formula & symmetry & system & method & density of states within about 0.4 eV of the Fermi level [states/eV per atom] \\
\hline
Nb2CN & R-3m & neutral N vacancy, 28-atom cell & DFT-LDA & 0.341 \\